First-principles data

When a Se substitutional on Te (next to 3 Ag and 1 Te) in triclinic Ag2Te2S (space group #2) (1 in 12) is calculated with DFT-HSE06, the ΔE_sub is 0.05 eV. We ran DFT (LDA) on a Pb substitutional on Cu in monoclinic Cu2CdGeS3Te (space group #8) (1 in 8) (remark: doubtful: it includes the strain energy of another functional's geometry) and found that its ΔE_sub is 1.24 eV. When a Cd substitutional on Sb (4-fold site) in tetragonal Sr2Pd4PSb3 (space group #115) (1 in 12) is calculated with OFR2 (remark: doubtful: it includes the strain energy of another functional's geometry), the ΔE_sub is 0.75 eV. We ran DFT-PBEsol on a Cd substitutional on Cu in tetragonal AgCuInGaSe4 (space group #82) (1 in 4) and found that its ΔE_sub is 0.19 eV. When a Pb substitutional on Hf in tetragonal HfSe (space group #109) (1 in 18) is calculated with DFT-HSE06 (remark: doubtful: it includes the strain energy of another functional's geometry), the ΔE_sub is 4.20 eV. We ran PET-MAD-S 1.6 (machine-learned potential) on a Sb substitutional on Sn in tetragonal Cd3SnTe4 (space group #121) (1 in 4) and found that its ΔE_sub is 0.87 eV. We ran PET-OMat-S (machine-learned potential) on a Mo substitutional on Fe in hexagonal FePd3 (space group #194) (1 in 6) and found that its ΔE_sub is 0.15 eV. When a Bi substitutional on Sn in monoclinic GeSi5C5Sn (space group #6) (1 in 4) is calculated with DFT-PBEsol, the ΔE_sub is 2.39 eV. We ran N12 on N substituting for O (site 2 of 2) in ZnCr2SnO6 (space group R3) (1 in 24) (remark: doubtful: it includes the strain energy of another functional's geometry) and found that its ΔE_sub is 3.77 eV. When a Sb substitutional on S (site 1 of 6) in monoclinic Na2In2SiS6 (space group #9) (1 in 24) is calculated with DFT-PBEsol, the ΔE_sub is 2.48 eV. When a La substitutional on Ba (14-fold site) in hexagonal Ba5Bi3 (space group #193) (1 in 20) is calculated with DFT-HSE06 (remark: doubtful: it includes the strain energy of another functional's geometry), the ΔE_sub is 0.66 eV. We ran MACE-MPA-0 (machine-learned potential) on a Bi substitutional on W in alpha-WP2 (1 in 12) and found that its ΔE_sub is 4.70 eV. When a Bi substitutional on Sn in monoclinic SnGe5SeTe5 (space group #6) (1 in 4) is calculated with DFT-HSE06 (remark: doubtful: it includes the strain energy of another functional's geometry), the ΔE_sub is 0.86 eV. When a Bi substitutional on In in rock-salt InN (1 in 16) is calculated with DFT-r2SCAN, the ΔE_sub is 1.95 eV. We ran DFT-HSE06 on an As substitutional on P in tetragonal MgZnSi2P4 (space group #82) (1 in 16) and found that its ΔE_sub is 0.24 eV. We ran PET-OMat-S (machine-learned potential) on a Hg substitutional on Tl in trigonal CsTlTe (space group #156) (1 in 9) (remark: doubtful: it relaxed to a cell whose proportions differ from the given one's by over 8%) and found that its ΔE_sub is 0.54 eV. When a Bi substitutional on Sb in hexagonal LaAgSb (space group #194) (1 in 12) is calculated with r²SCAN+rVV10+SOC, the ΔE_sub is 0.55 eV. We ran DFT-PBEsol on a Zr substitutional on Ca in rhombohedral CaAu2Al (space group #166) (1 in 8) and found that its ΔE_sub is 0.84 eV. We ran rMS-RPBEl on an Al substitutional on Sn (4-fold site) in monoclinic MgIr2Sn2 (space group #13) (1 in 12) (remark: doubtful: it includes the strain energy of another functional's geometry) and found that its ΔE_sub is -0.55 eV. We ran DFT-r2SCAN on Co substituting for Ge in Sc3GeS2 (space group P-3m1) (1 in 4) and found that its ΔE_sub is 2.61 eV. When Mg substituting for Bi in PtPdAuBi (space group F-43m) (1 in 8) is calculated with DFT-r2SCAN, the ΔE_sub is -1.29 eV. When a Li substitutional on Mn in AlB2-type MnB2 (1 in 8) is calculated with DFT-r2SCAN (remark: not the ground state), the ΔE_sub is -0.09 eV. When a Ru substitutional on Al in β-Al2TiO5 (space group #63) (1 in 12) is calculated with DFT-HSE06, the ΔE_sub is 6.32 eV. We ran r²SCAN+D3(BJ) on a Sn substitutional on Ga (4-fold site) in trigonal Ga2Al4N3P3 (space group #156) (1 in 8) (remark: doubtful) and found that its ΔE_sub is 2.10 eV. We ran DFT-HSE06 on a Cd substitutional on Al (next to 11 Mo and 1 Nb) in orthorhombic NbMo11Al4 (space group #38) (1 in 8) and found that its ΔE_sub is 2.59 eV. We ran DFT-HSE06 on Cd substituting for Ga in GaAl3Sb4 (space group P3m1) (1 in 4) and found that its ΔE_sub is 0.90 eV. When a Ta substitutional on W (12-fold site) in rhombohedral TiW (space group #146) (1 in 16) is calculated with DFT-r2SCAN, the ΔE_sub is 0.08 eV. We ran DFT-r2SCAN on a Zn substitutional on Al (site 7 of 7) in tetragonal Ti5Al11 (space group #99) (1 in 22) and found that its ΔE_sub is 0.41 eV. When an As substitutional on N in rhombohedral Y2NO (space group #166) (1 in 7) is calculated with SevenNet-0 (machine-learned potential), the ΔE_sub is 2.11 eV. We ran DFT-PBEsol on a Ni substitutional on Co (8-fold site) in tetragonal Co4Ga3Ge (space group #123) (1 in 16) and found that its ΔE_sub is -0.11 eV. When a W substitutional on Nb (14-fold site) in tetragonal Ti2Nb5Mo (space group #139) (1 in 20) is calculated with rev-vdW-DF2 (remark: doubtful: it includes the strain energy of another functional's geometry), the ΔE_sub is -0.01 eV. When Sb substituting for Sn (site 2 of 4) in VSn4S3Se7 (space group P3m1) (1 in 12) is calculated with PET-OMat-S (machine-learned potential) (remark: doubtful: it includes the strain energy of another functional's geometry), the ΔE_sub is 0.63 eV.